Computed values

Calculations on NH3 adsorbed on Ru(10-15) precovered with 1.2 dmbd per nm² (1.69 nm² cell, dmbd: 2,3-dimethylbutadiene) with rev-vdW-DF2 yield an adsorbate net charge from Bader charge analysis of 0.11 e, a change in surface work function after adsorption of -0.33 eV and a highest harmonic vibrational frequency of the adsorbate of 3437 1/cm.

With rev-vdW-DF2, we obtain for CCF3/Ir(100) an adsorbate net charge from Bader charge analysis of -0.58 e, a change in work function due to adsorption of one adsorbate per 1.19 nm² of 0.28 eV and a highest harmonic vibrational frequency of the adsorbate of 1147 1/cm.

With rev-vdW-DF2, we obtain for atomic H adsorbed on Si-terminated C54-TiSi2(111) precovered with 1.7 C6H6 per nm² (1.82 nm² cell) an adsorbate net charge from Bader charge analysis of -0.60 e, a change in surface work function after adsorption of 0.00 eV and a highest harmonic vibrational frequency of the adsorbate of 1375 1/cm.

Calculations on W(CO)6/a-HfO2 (6.7 F nm⁻²) (coverage 0.84 per nm², intact) with r²SCAN+rVV10 (remark: one small patch, and a learned potential made the glass; the surface is metastable, as it has a lower form) yield a Q_Bader(adsorbate), net of 0.05 e and an adsorption-induced vacuum level shift of -0.64 eV.

With r²SCAN+rVV10, we obtain for N2H4 on a fluorinated rutile SnO2(110) slab with 4.7 terminal and 4.7 bridging F per square nanometre (coverage 0.78 per nm², intact) a Q_Bader(adsorbate), net of 0.37 e and an adsorption-induced vacuum level shift of -0.76 eV.

Calculations on N2H4 adsorbed on Mo(110) already carrying 7.1 CO adsorbates per square nanometre (1.12 nm² cell) with rev-vdW-DF2 yield an adsorbate net charge from Bader charge analysis of 0.22 e, a change in surface work function after adsorption of -0.93 eV and a highest harmonic vibrational frequency of the adsorbate of 3384 1/cm.

Calculations on F* on Al-terminated Al3Ta(110) pre-covered with 8.6 F nm⁻² (1.4 nm² cell) with rev-vdW-DF2 (remark: the surface itself rearranges) yield an adsorbate net charge from Bader charge analysis of -0.87 e, a change in surface work function after adsorption of 0.29 eV and a highest harmonic vibrational frequency of the adsorbate of 599 1/cm.

Calculations on Br on Mo3Si(110), Si-terminated and precovered with 11.8 Si adatoms/nm² (1.35 nm² cell) with rev-vdW-DF2 (remark: the surface itself rearranges) yield an adsorbate net charge from Bader charge analysis of -0.63 e, a change in surface work function after adsorption of 0.21 eV and a highest harmonic vibrational frequency of the adsorbate of 189 1/cm.

With rev-vdW-DF2, we obtain for atomic Si adsorbed on Al/Cu-terminated η2-CuAl(001) (axes b < c < a) an adsorbate net charge from Bader charge analysis of -1.18 e, a change in work function due to adsorption of one adsorbate per 1.23 nm² of 0.27 eV and a highest harmonic vibrational frequency of the adsorbate of 238 1/cm.

Calculations on SiHCl3/TiN(111) (Ti-terminated, clean) (coverage 1.08 per nm², intact) with r²SCAN+rVV10 (remark: the slab's magnetism is unchecked; the slab's magnetism is probably much exaggerated; at best metastable, as a reacted form is lower in r2SCAN+rVV10) yield a Q_Bader(adsorbate), net of -0.33 e, a Φ(with adsorbate) − Φ(without adsorbate) of -1.23 eV and an unsigned net spin moment of the adsorbate by Hirshfeld population analysis of 0.38 Bohr magnetons.

With r²SCAN+rVV10, we obtain for trisilylamine adsorbed on α-cristobalite SiO2(101) with 4.9 F per nm² (coverage 0.61 per nm², intact) a Q_Bader(adsorbate), net of 0.04 e and an adsorption-induced vacuum level shift of -0.08 eV.

With rev-vdW-DF2, we obtain for CO2 adsorbed on the CO-precovered Si-terminated NiSi2(111) surface (7.8 CO/nm²) (1.15 nm² cell) (remark: the surface itself rearranges; the layer rearranges into a lower form than its reference; the layer has a lower arrangement that the search missed; the layer is metastable) an adsorbate net charge from Bader charge analysis of -1.47 e, a change in surface work function after adsorption of 0.27 eV and a highest harmonic vibrational frequency of the adsorbate of 1684 1/cm.

Calculations on acetylacetone (enol) adsorbed on GaAs(110), with one OH on each top Ga and one H on each top As (coverage 0.74 per nm², intact) with r²SCAN+rVV10 (remark: the surface is metastable, as it has a lower form) yield a Q_Bader(adsorbate), net of 0.01 e and an adsorption-induced vacuum level shift of -0.36 eV.

With r²SCAN+rVV10, we obtain for TaCl5 adsorbed on Ge(100)-(2×1), with one OH and one H on each dimer, and every OH on the same side of the row (coverage 0.78 per nm², intact) (remark: a bond of the surface opens) a Q_Bader(adsorbate), net of -0.35 e and an adsorption-induced vacuum level shift of 1.08 eV.

Calculations on atomic H adsorbed on Al-terminated θ-CuAl2(001) precovered with 3.8 (Cp) per nm² (1.83 nm² cell) with rev-vdW-DF2 (remark: the surface itself rearranges; the search may have missed a lower arrangement of the layer) yield an adsorbate net charge from Bader charge analysis of -0.83 e, a change in surface work function after adsorption of 0.04 eV and a highest harmonic vibrational frequency of the adsorbate of 1681 1/cm.

With rev-vdW-DF2, we obtain for CHOH on Rh(111) with 9.9 preadsorbed F atoms per nm² (1.01 nm² cell) an adsorbate net charge from Bader charge analysis of 0.32 e, a change in surface work function after adsorption of -0.36 eV and a highest harmonic vibrational frequency of the adsorbate of 2805 1/cm.

With r²SCAN+rVV10, we obtain for SiHCl3 adsorbed on Si(110), with one H on each top Si atom (coverage 0.80 per nm², intact) a Q_Bader(adsorbate), net of -0.01 e and an adsorption-induced vacuum level shift of -0.23 eV.

With rev-vdW-DF2, we obtain for an adsorbed H atom on the Si-terminated NbSi2(10-12) surface precovered with 5.9 C atoms/nm² (1.53 nm² cell) (remark: the surface itself rearranges; the layer rearranges into a lower form than its reference; the layer has a lower arrangement that the search missed; the search may have missed a lower arrangement of the layer; the layer is metastable) an adsorbate net charge from Bader charge analysis of -0.54 e, a change in surface work function after adsorption of -0.02 eV and a highest harmonic vibrational frequency of the adsorbate of 1256 1/cm.

Calculations on atomic Rh adsorbed on Al/Rh-terminated RhAl(110) precovered with 7.9 P per nm² (1.01 nm² cell) with rev-vdW-DF2 (remark: the surface itself rearranges; the layer has a lower arrangement that the search missed; the search may have missed a lower arrangement of the layer) yield an adsorbate net charge from Bader charge analysis of -0.43 e, a change in surface work function after adsorption of -0.01 eV and a highest harmonic vibrational frequency of the adsorbate of 179 1/cm.